Computed values

## gaseous NO2, name: nitrogen dioxide
binary-encounter-Bethe (BEB) theory on Hartree-Fock orbitals with an ωB97M-V threshold results
remark: this method missed its lab check
peak total electron-impact ionisation cross-section: 3.84 Å²

## polar o-phase (Pca21) Hf0.5Zr0.5O2 (111) layer between two grounded Ir (111) contacts, 6 cation planes thick, ordered alloy, fcc Ir strained to fit the film, abrupt single-domain model, polarization counted from cubic fluorite, with 1/2 O removed and 1/2 N added for each outermost cation at its top interface
PBEsol on r²SCAN+rVV10 geometries results
remark: not checked against measurements
up-minus-down polarization difference in n-type SBH, averaged over both electrodes: -0.20 eV
net energy change on reversing the polarization from down to up: 0.03 J m-2

## monoclinic HfO2 (P21/c), Sn on Hf's site next to a vacancy of O, charge -2, on the O site with 3 Hf at 2.04 to 2.14 Å, atom: Hf with 6 O at 2.05 to 2.27 Å, 2.0 Å from the defect
r²SCAN ΔSCF results
remark: such values missed their lab check, which had only other elements; the frozen core may make Hf's shifts 10 to 20% too large
initial-state contribution to the Hf 4f core-level shift relative to the perfect crystal: -0.20 eV

## Ru (ruthenium) (P6_3/mmc, hexagonal), Mn_Ru + C_i defect complex, 1.97 Å pair in a 96-site cell, 4 host atoms common to both first shells, C–Ru coordination number 5
RPBE on rescaled r²SCAN geometries results
remark: not checked against measurements; the functionals find different magnetic states
E_b (positive if bound): 0.312 eV

## Re (P63/mmc), free-standing 0.46 nm diameter [0001] nanowire, 5 atoms per repeat
PBEsol on rescaled r²SCAN geometries results
remark: this method missed its lab check on elements' work functions; the relaxation wasn't fully converged
work function: 4.29 eV

## amorphous In-Ga-Zn oxide (In:Ga:Zn = 10:1:1), O atom (bonded to 2 In and 1 Ga; 2.65 Å from the defect) at an O vacancy (charge +2; the missing O was bonded to 4 In; nearest metals In at 2.1 Å, In at 2.2 Å, In at 2.5 Å, In at 2.6 Å and Zn at 3.4 Å)
DFT (r2SCAN) results
remark: such values missed their lab check; a learned potential made the glass
¹⁷O C_Q: 6.07 MHz
electric field gradient asymmetry parameter: 0.24

## a-Al3O3N, reaction Al-O + NH3 → Al-NH2 + H-O of one molecule with one Al-O bond, at one 1.78 Å bond picked for a low transition state and for a low product, with the attacked Al bonded to 4 O and 1 N, and the leaving O to 3 Al at angles of 131° and 134° to the bond
PBE0-D3(BJ) on r²SCAN+rVV10 geometries results
remark: not checked against measurements; a learned potential made the glass; other bonds change too; the search is unsure in glasses with a metal
energy of the pre-reaction complex relative to the gas-phase molecule and the bare glass: 0.24 eV

## 3C-SiC (space group F-43m) doped with 3.0×10²¹ cm⁻³ Zn occupying 6.25% of the C sites, neutral dopants arranged periodically, fixed undoped r2SCAN cell, without spin-orbit interaction
DFT (r2SCAN) results
remark: not checked against measurements; the valence band edge is ill-defined
calculated centroid of the second-lowest majority-spin impurity band in the band gap, measured from the valence band maximum: 1.24 eV
calculated lowest energy of the second-lowest majority-spin impurity band in the forbidden gap, measured from the valence-band maximum: 0.88 eV
calculated top of the second-lowest majority-spin impurity band in the gap above the valence band edge: 1.62 eV
occupation of the second majority-spin in-gap impurity band counted up from the lowest: 100 %
localisation on Zn of the next-to-lowest majority-spin impurity band in the gap: 28 %
projected weight on the zinc dopant's neighbours of the second-lowest majority-spin impurity band in the band gap: 27 %

## AlH2(N(CH3)2) adsorbed on Al/Cu-terminated η2-CuAl(001) (axes b < c < a)
optB88-vdW//rev-vdW-DF2 results
remark: the same calculation in rev-vdW-DF2 missed its lab check on binding energies
harmonic free energy of adsorption at 10 Pa and 200 °C: -1.20 eV
harmonic free energy of adsorption at 10 Pa and 300 °C: -0.92 eV
harmonic free energy of adsorption at 10 Pa and 400 °C: -0.64 eV

## reaction Ir(EtCp)(chd)* → Ir(cyclo[CH2CHCHCHCHCH])(EtCp)* + H* on Ir(211) precovered with 7.7 NH per nm², 1.82 nm² cell, chd: 1,3-cyclohexadiene
optB88-vdW//rev-vdW-DF2 results
remark: the same calculation in rev-vdW-DF2 missed its lab check on clean surfaces' barriers; an adsorbate's ring lies on the surface, and has nearly left its metal
forward activation barrier from the adsorbed reactant: 0.78 eV

## in-plane migration of the substitutional Zn plus Ru-site vacancy pair along the Σ3 (112)[1-10] symmetric tilt boundary of RuAl with the CsCl structure
DFT (PBEsol) results
remark: not checked against measurements; a path might leave an antisite behind
migration barrier along [11-1]: 3.18 eV
minimum migration barrier over directions, relative to the bulk value: 0.06 eV
migration barrier in the easiest direction minus the bulk's, plus the segregation energy: -0.60 eV

## isolated Cu adatom on Al(111) with 0.25 ML of Cu substituted into the surface layer
RPBE results
remark: the same calculation in r2SCAN+rVV10 missed its lab check on metal adatoms; the adatom is partly embedded, or the surface buckles under it; the added element's arrangement is assumed
adsorption energy relative to the free atom (negative = bound): -2.778 eV

## AlN with dual cation substitution by Mg (16.7%) and Ti (16.7%) in the layered-hexagonal (h-BN-type) phase, layers held planar, ε_xx = ε_yy = 0% referred to the wurtzite phase's (0001) plane, one SQS realization, Al32Mg8Ti8N48
r²SCAN+rVV10 results
cell volume normalised by the number of cation sites: 19.36 Å³
ratio of the c to the a lattice parameter: 1.383
average in-plane stress (positive = tensile, negative = compressive): -29.4 GPa

## 5-coordinated surface site of FeF3 (01-12), reaction Fe* + 3 F* + Sn(acac)2(g) → Fe vacancy + FeF2(acac)(g) + SnF(acac)(g) at a top Fe atom (originally bonded to 5 F), 1.33 nm² surface cell
ωB97M-V//r²SCAN+rVV10 results
remark: r2SCAN+rVV10 missed its lab check on which materials etch
total reaction energy per atom removed: 3.69 eV

## Pd solute in the Σ19 (331)/[1-10] symmetrical tilt grain boundary of fcc Cu, 1 solute atom per 1.11 nm²
RPBE results
remark: only its sign in r2SCAN was checked against measurements
free-surface minus interface segregation energy per solute atom (Rice-Wang, negative = embrittling), with the most stable site on either fracture surface: 0.06 eV

## cubic ZnS (F-43m) with a 6.25% In fraction on the Zn sublattice (1.6×10²¹ cm⁻³), neutral dopants arranged periodically, fixed undoped r2SCAN cell, without spin-orbit interaction
LAK on r²SCAN geometries results
remark: not checked against measurements
mean energy of the minority-spin In s level in the conduction band (above the valence band edge): 3.50 eV
bottom of the minority-spin In s level in the conduction band (above the valence band edge): 3.08 eV
top of the minority-spin In s level in the conduction band (above the valence band edge): 3.57 eV
filling of the minority-spin In s level in the conduction band: 0.0 %
share on In of the minority-spin In s level in the conduction band: 45 %

## bare r-SnO2(110) (r = rutile), ligand transfer O* + CF4 → O-CF3* + F*, which hands F to a top Sn atom (originally bonded to 5 O), 1.29 nm² surface cell
r²SCAN+rVV10 results
remark: sensitive to the slab's thickness
Bader charge of the reacting Sn atom in the activated complex: 2.64 e
Bader charge of the reacting O atom in the activated complex: -1.21 e
Bader charge of the reacting C atom in the activated complex: 2.60 e
Bader charge of the reacting F atom in the activated complex: -0.72 e

## a-InGaZnO4 (cooling rate 3 K/ps), O atom (neighbours Ga at 1.96 Å (which has 5 O), Zn at 2.04 Å (4 O), In at 2.09 Å (5 O), In at 2.47 Å (6 O)), quenched, defect-free, sample ID 6, 1 eV broadening applied, energy calibrant: measured ZnO peak
r²SCAN with half a core hole results
remark: such values missed their lab check; a learned potential made the glass
rising-edge energy at 0.25 Mb in the O K-edge absorption spectrum: 531.82 eV
absorption-weighted mean photon energy ⟨E⟩ at the O K edge from 528 to 548 eV: 538.80 eV
X-ray absorption peak energy E_p (O K edge, 1st of 3 peaks): 534.2 eV
E_peak (O K-edge XAS, 2nd of 3 peaks): 538.5 eV
hν at O K-edge XAS peak 3 of 3: 540.4 eV

## corundum (alumina), Ga–vacancy complex (Ga(Al)–v(O)), lowest-energy structure taken separately for each charge
DD-r²SCAN results
remark: not checked against measurements
V_rel (q = -1, E_F = VBM): 5.8 Å³
relaxation volume for q = -1, E_F at the CBM: -2.2 Å³

## 4H-silicon carbide (P6_3mc, hexagonal), Be–H complex (Be(Si)–H(i)), 4H phase, q = -1, Si lattice site with 4 Si–C distances of 1.89–1.90 Å
DFT (r2SCAN) results
remark: such values missed their lab check
initial-state C 1s core-level binding energy shift relative to the pristine crystal for an atom 1.9 Å from the defect center: -0.41 eV
initial-state contribution to the C 1s XPS binding-energy shift from the pristine crystal, averaged over 3 atoms 2.0 Å from the defect centre: -1.17 eV
initial-state contribution to the Si 2p XPS binding-energy shift from the pristine crystal, averaged over 3 atoms 2.9 Å from the defect centre: -0.42 eV
initial-state Si 2p core-level binding energy shift relative to the pristine crystal for an atom 3.0 Å from the defect center: -0.53 eV
initial-state contribution to the Si 2p XPS binding-energy shift from the pristine crystal, averaged over 3 atoms 3.1 Å from the defect centre: -0.53 eV
initial-state contribution to the Si 2p XPS binding-energy shift from the pristine crystal, averaged over 3 atoms 3.3 Å from the defect centre: -0.53 eV

## Zn on Hf's site near the interface of amorphous HfO2 on amorphous In3GaZn2O8, 0.1 Å into the amorphous In3GaZn2O8 from interface 1, at a site bonded to 6 O
hybrid DFT (HSE06) results
remark: one site in one model; a metastable level; the glass itself may hold the carrier; involves a charge at which the stack's own anions bond to each other; this method missed its lab check; includes rebonding
configuration coordinate displacement ΔQ for the 0/-1 transition: 13.2 amu^½ Å

## wurtzite aluminum nitride, Mg–H complex (Mg(Al)–H(i)), charge -1, spin 1/2, about Cs symmetry, nucleus: Al with 4 N at 1.87 to 1.90 Å, 4.0 Å from the atom with the most spin
r²SCAN on HSE06 geometries results
remark: this charge is never the stable one; the isotropic part lacks core polarization
isotropic component of the aluminum-27 hyperfine interaction: 28.4 MHz
²⁷Al anisotropic hyperfine constant b (A∥ = a + 2b): 2.34 MHz

## MoN (molybdenum mononitride) (Pnma, orthorhombic), Ge substituting for Mo (Ge(Mo)), Δμ_i ≤ 0 and vacancy E_f ≥ 0 as the only bounds on the rich limits, no limits from other compounds
optB86b-vdW on r²SCAN geometries results
remark: not checked against measurements; the perfect host can distort, which makes this less sure
solution energy of Ge under Mo-rich conditions, relative to bulk Ge: 3.44 eV
solution energy of Ge under N-rich conditions, relative to bulk Ge: 2.37 eV

## monoclinic ZrO2 (P21/c), Ge on Zr's site next to Sr on Zr's site, charge -2
DFT (r2SCAN) results
O Bader charge (one atom, 3.1 Å from the defect center): -1.35 e
O Bader charge (one atom, 3.2 Å from the defect center): -1.35 e
O Bader charge averaged over 2 atoms located 3.3 Å from the center of the defect: -1.29 e
O Bader charge averaged over 2 atoms located 3.4 Å from the center of the defect: -1.32 e
O Bader charge (one atom, 3.8 Å from the defect center): -1.34 e
O Bader charge (one atom, 4.0 Å from the defect center): -1.36 e

## beta-silicon nitride, S substituting for N (S(N)), N site at Wyckoff position 2c (3-fold axis), q = -1
DFT (PBEsol) results
remark: its small supercell probably lowers the symmetry
nearest-neighbor S–Si distance: 2.05 Å
radial force constant of the shortest S–Si pair: 16.0 eV/Å²
separation of sulfur from its 2nd nearest neighbouring silicon atom: 2.06 Å
S–Si stretching force constant for the 2nd nearest Si atom: 15.1 eV/Å²
interatomic distance r(S–Si) to the 3rd closest Si atom: 3.09 Å
spring constant for stretching between sulfur and the 3rd closest silicon atom: 0.9 eV/Å²

## indium zinc oxide (amorphous, 1 In per 5 Zn), O atom (bonded to 4 Zn at 1.87 to 2.19 Å), sample 6, generated by quenching, no defect introduced
LAK on r²SCAN geometries results
remark: such values missed their lab check; a learned potential made the glass
¹⁷O C_Q: 3.02 MHz

## a-Mo48Si12N40, melt-and-quench method
r²SCAN on PBEsol geometries results
remark: a learned potential made the glass
rough relative contribution of molybdenum to the PDOS at the Fermi level: 90 %
rough relative contribution of silicon to the PDOS at the Fermi level: 2 %
rough relative contribution of nitrogen to the PDOS at the Fermi level: 8 %

## gallium zinc oxide (amorphous, 1 Ga per 5 Zn), H atom (neighbours Ga at 1.58 Å (which has 3 O), Zn at 1.76 Å (3 O); nearest O at 2.44 and 2.60 Å) at an O vacancy holding one H (charge 0; as H on metal; the missing O was bonded to 2 Ga and 1 Zn; nearest metals Ga at 1.8 Å, Ga at 1.8 Å, Zn at 1.9 Å, Zn at 3.3 Å and Zn at 3.4 Å)
DFT (r2SCAN) results
remark: a learned potential made the glass; it may ionize in a larger cell; this form is never the stable one in HSE06
N_s↑ − N_s↓ in the atom's PAW sphere: 0.026 electrons

## untwisted (0°) bilayer of CdCl2 atop HfSe2 with the stacking sequence AbC AbC, bottom-up stacking notation, uppercase anions, strained into a commensurate 1×1 cell
optB86b-vdW results
remark: not checked against measurements
ΔV (top vacuum − bottom vacuum): 59.6 mV
interlayer shear mode of rigid layers: 15.2 cm⁻¹
rigid-layer compressional mode frequency: 29.4 cm⁻¹

## SiH2Cl2* → SiH2Cl* + Cl* elementary reaction on Si-terminated CoSi2 ((111) facet) with an Cl precoverage of 9.0 per nm², surface cell area 1.12 nm²
r²SCAN+rVV10//rev-vdW-DF2 results
remark: the same calculation in rev-vdW-DF2 missed its lab check on clean surfaces' barriers; the surface itself rearranges; the barrier may be too high, as the path starts above the reactants' lowest state; may include a further rebuilding of the surface
forward activation barrier from the adsorbed reactant: 3.30 eV

## amorphous Ga-Zn oxide (Ga:Zn = 1:1), O atom (bonded to 2 Ga and 1 Zn; 3.35 Å from the defect) at an O vacancy holding one H (charge +1; as H on metal; the missing O was bonded to 2 Ga and 2 Zn; nearest metals Ga at 1.8 Å, Ga at 2.1 Å, Zn at 2.4 Å, Zn at 2.4 Å and Zn at 3.5 Å)
DFT (r2SCAN) results
remark: such values missed their lab check; a learned potential made the glass
¹⁷O C_Q: 2.26 MHz
electric field gradient asymmetry parameter: 0.67

## zinc-blende aluminum arsenide (F-43m, cubic), Al-on-As antisite (Al(As)), spin-polarized, total moment 3 μB at charge state +1 and 2 μB at charge state 0
DD-r²SCAN results
remark: such values missed their lab check
vertical emission energy for radiative electron capture at charge state +1: 1.19 eV
vertical optical transition energy for electron ionization at q = 0: 1.80 eV
vertical optical emission energy, defect to valence band, charge 0 before capture: 0.55 eV
vertical valence-band-to-defect transition energy, initial charge +1: 1.15 eV